Calculated properties

Crystal, Space group, System, Method, Remark, Result
Mg8Sc15AlO32, "R-3m, no. 166", compare: mixture, PBEsol, -, PBEsol equilibrium volume 11.69 Å^3/atom; PBEsol formation enthalpy ΔHf at 0 K -3.324 eV/atom
Be15SnTe8S8, "C2, no. 5", -, r2SCANh, -, magnetic moment 0.0 μ_B/atom
Zr15TaO32, P1, -, r²SCAN, -, average volume per atom 12 Å^3/atom
YSc3O6, P21/m, -, "HSE06 with spin-orbit coupling where it matters, over all directions", -, conduction-band effective mass 0.94 m_0
LiPt3, "Pm-3m, no. 221", -, r²SCAN, -, average volume per atom 14 Å^3/atom
SmZrPt6(111) surface, "P4/mmm, no. 123", -, r²SCAN, -, WF 4.2 eV
Sc2RuRh, Fm-3m, -, r²SCAN, -, average volume per atom 16 Å^3/atom
SrCa(O2)2, "C2, no. 5", -, HSE06, -, HSE06 bulk modulus 86 GPa; G_HSE06 41 GPa; Young's modulus calculated with HSE06 106 GPa
LiNbO3-type ZnSnO3, R3c, interstitial Ni, "the study of a defect (r2SCAN, against HSE06's band edges)", -, defect formation energy at mid-gap under the most favorable growth conditions -0.65 eV; interstitial E_f at EF = Eg/2 (elemental chemical potential) -0.65 eV
Y6WO12, "R-3, no. 148", -, HSE06, -, calculated direct gap Eg^dir 4.63 eV; calculated fundamental gap including spin–orbit effects 4.47 eV
Ca2Cu3AlGe4(112) surface, "P-4m2, no. 115", -, RPBE, -, Ead of N using RPBE 0.02 eV
AgZn2InTe4(102) surface, "I-4, no. 82", -, r2SCAN+rVV10, may be polar, E_surf 0.5 J m⁻²